Simulation summary

ordered MgTe₀.₅Se₀.₅ (R3m, No. 160), Kᵢ; r2SCAN+rVV10 (remark: may include the filling of a band); insertion voltage for a single K atom -1.39 V